DFT results

compound	space group	case	method	result
Hf2ZnN	P6_3/mmc	at 1.5 GPa	DFT-LDA	mean density of states in a window of roughly ±0.2 eV centred on E_F 0.409 states/eV per atom
CaAg2La	Fm-3m	-	BLYP	mean density of states in a window of roughly ±0.2 eV centred on E_F 0.879 states/eV per atom; avg. Fermi velocity v_F 3.751 10⁵ m/s
Zr6WPt	I4/mmm	-0.8% uniaxial strain along [110]	r²SCAN	mean density of states in a window of roughly ±0.2 eV centred on E_F 1.033 states/eV per atom; E_strained − E_unstrained 0.595 meV atom⁻¹; stress along the uniaxial loading direction (positive for tension) -1.150 GPa
Mg2Ti2Au2AgZn	P-4m2	-	HSEsol	mean density of states in a window of roughly ±0.2 eV centred on E_F 0.290 states/eV per atom
ZrMoCo4	F-43m	-	GGA-PBEsol	mean density of states in a window of roughly ±0.2 eV centred on E_F 1.651 states/eV per atom; unscreened plasma energy averaged over polarisation directions 2.997 eV; directionally averaged resistivity–mean free path product 10.09 10⁻¹⁶ Ω m²
BaSr3SiGe3	Pmm2	-	vdW-DF-cx	mean density of states in a window of roughly ±0.2 eV centred on E_F 0.337 states/eV per atom
YNbN2	P6_3/mmc	-	GGA-PBEsol	mean density of states in a window of roughly ±0.2 eV centred on E_F 0.021 states/eV per atom
ZrIr2Ga	I4/mmm	on the lattice of TiIr2Ga	r2SCAN+SOC	mean density of states in a window of roughly ±0.2 eV centred on E_F 0.219 states/eV per atom; avg. Fermi velocity v_F 8.653 10⁵ m/s
LaHfC	Pmmn	-	rev-vdW-DF2	mean density of states in a window of roughly ±0.2 eV centred on E_F 0.919 states/eV per atom
Ag2CuAl	Imm2	-	rSCAN	mean density of states in a window of roughly ±0.2 eV centred on E_F 0.265 states/eV per atom; avg. Fermi velocity v_F 10.87 10⁵ m/s
Sr2Mg2PdPtSi4	C222	+1.5% biaxial strain in the (100) plane	GGA-PBEsol	mean density of states in a window of roughly ±0.2 eV centred on E_F 0.324 states/eV per atom; E_strained − E_unstrained 4.567 meV atom⁻¹; mean in-plane stress (negative in compression) 2.568 GPa
LaPdGa2Al4	P4/mmm	-	HSE	mean density of states in a window of roughly ±0.2 eV centred on E_F 0.180 states/eV per atom; Voigt–Reuss–Hill shear modulus 52.07 GPa; modulus of elasticity (Hill average) 131.9 GPa; c11 171.3 GPa; c12 33.91 GPa; c13 71.98 GPa
Ca2AlC4	I4/mmm	-	rMS-RPBEl	mean density of states in a window of roughly ±0.2 eV centred on E_F 0.586 states/eV per atom
SrAgPdGe2	I-4m2	-	HSE	mean density of states in a window of roughly ±0.2 eV centred on E_F 0.351 states/eV per atom
LaRhNiP2	I-4m2	-	r2SCAN-L	mean density of states in a window of roughly ±0.2 eV centred on E_F 0.804 states/eV per atom
Ti3Pt2Au	P4/mmm	-	r²SCAN	mean density of states in a window of roughly ±0.2 eV centred on E_F 1.140 states/eV per atom
VMo3N4	P-6m2	+3.6% shear strain between [0001] and [1-100]	rev-vdW-DF2	mean density of states in a window of roughly ±0.2 eV centred on E_F 0.373 states/eV per atom; E_strained − E_unstrained 9.357 meV atom⁻¹; shear stress τ 8.661 GPa
CuAuSn	P4/nmm	-	BEEF-vdW	mean density of states in a window of roughly ±0.2 eV centred on E_F 0.367 states/eV per atom
PtAlGe	F-43m	-	r²SCAN	mean density of states in a window of roughly ±0.2 eV centred on E_F 0.347 states/eV per atom; avg. Fermi velocity v_F 8.944 10⁵ m/s
Ti6Ga2P	P-62m	-	MS2	mean density of states in a window of roughly ±0.2 eV centred on E_F 0.779 states/eV per atom
AuSn2	Fm-3m	-	r²SCAN	mean density of states in a window of roughly ±0.2 eV centred on E_F 0.507 states/eV per atom
CuSbS	Pmn2_1	-	GGA-PBEsol	mean density of states in a window of roughly ±0.2 eV centred on E_F 0.345 states/eV per atom; Voigt–Reuss–Hill shear modulus 24.28 GPa; modulus of elasticity (Hill average) 66.58 GPa; Hill-averaged Poisson ratio 0.371; v_L (polycrystal) 4.322 km/s; transverse acoustic velocity v_T in polycrystalline form 1.956 km/s
La2Ge2Se	R-3m	on the lattice of La2Ge2Te	HSE	mean density of states in a window of roughly ±0.2 eV centred on E_F 0.287 states/eV per atom
La3SbTe2	Immm	-	DFT-LDA	mean density of states in a window of roughly ±0.2 eV centred on E_F 0.592 states/eV per atom